First-principles data

compound & symmetry & case & theory & remark & surface energy per unit area [J m⁻²] & observed \\
\hline
MgYScAl(110) & F-43m, #216 & 7.5 Å slab & GGA-PBEsol & - & 1.25 & - \\
TaGa$_2$Al(100) & I4/mmm, #139 & 7.6 Å slab & r²SCAN & - & 1.78 & - \\
La$_3$PdGe$_3$(010) & Imm2, #44 & 10.8 Å slab & GGA-PBEsol & - & 1.31 & - \\
CoPt$_5$Ni$_6$(001) & Immm, #71 & 16.8 Å slab & EAM (force field) & - & 2.53 & - \\
V$_5$Ni(010) & Cmmm, #65 & 6.0 Å slab & GGA-PBEsol & - & 3.22 & - \\
SrCa$_2$Te$_3$(10-10) & P-3m1, #164 & 11.8 Å slab & HSE12s+SOC & doubtful: it includes the strain energy of another functional's geometry & 0.91 & - \\
aluminium(110) & I4/mmm, #139 & 10.0 Å slab & EAM (force field) & doubtful & 0.95 & Al (fcc, Fm-3m): mean surface energy 1.169 J/m² (polycrystal, ultrasonic measurement) \\
CoMoAs$_2$(10-10) & P6$_3$/mmc, #194 & 14.8 Å slab & MACE-MPA-0 (machine-learned potential) & - & 1.33 & - \\
Zn$_2$CdTe$_3$(100) & Cmc2$_1$, #36 & 6.6 Å slab & SG4 & doubtful: it includes the strain energy of another functional's geometry & 0.25 & - \\
delafossite copper(I) aluminate(11-20) & R-3m, #166 & 8.5 Å slab & PET-OMat-S (machine-learned potential) & - & 1.29 & - \\
ordered PdGe$_{0.5}$Si$_{0.5}$(100) & P2$_1$, #4 & 14.8 Å slab & HSE & doubtful: it includes the strain energy of another functional's geometry & 0.67 & - \\
CsRh2As2 & I4/mmm & (101) surface, 7.7 Å film & SevenNet-l3i5 (machine-learned potential) & - & 0.53 & - \\
Pt$_6$Cu$_5$Al(010) & Cmmm, #65 & 11.7 Å slab & GGA-PBEsol & - & 2.10 & - \\
TiTa6W5 & Immm & (001) surface, 13.6 Å film & HISS & doubtful: it includes the strain energy of another functional's geometry & 3.34 & - \\
stannite Cu2HgSiTe4 & I-42m & (100) surface, 12.2 Å film & GGA-PBEsol & - & 0.53 & - \\
B$_4$PAs$_2$Sb(11-20) & R3m, #160 & 5.1 Å slab & PET-MAD-S 1.6 (machine-learned potential) & - & 1.44 & - \\
WPtAu(001) & P4/nmm, #129 & 12.3 Å slab & HSE & doubtful: it includes the strain energy of another functional's geometry & 0.74 & - \\
TiAgIn & C2/m & (100) surface, 21.4 Å film & GGA-PBEsol & - & 1.35 & - \\
LaYAgCu(110) & P4mm, #99 & 5.0 Å slab & SevenNet-l3i5 (machine-learned potential) & - & 0.52 & - \\
δ-manganese(II) orthogermanate(010) & - & 9.3 Å slab & rigid-ion Morse (force field) & not the ground state & 1.61 & - \\
Ba$_2$Y$_2$O$_5$(010) & C2/m, #12 & 8.5 Å slab & MACE-MPA-0+D3(BJ) (machine-learned potential) & - & 0.88 & - \\
Ta$_3$V$_2$C$_5$(110) & I4/mmm, #139 & 4.3 Å slab & GGA-PBEsol & - & 1.86 & - \\
zinc germanium dinitride(11-20) & R3m, #160 & 9.6 Å slab & PET-MAD-S 1.6 (machine-learned potential) & - & 1.34 & - \\
Ca$_2$AsH(100) & P4/nmm, #129 & 8.7 Å slab & GGA-PBEsol & - & 0.68 & - \\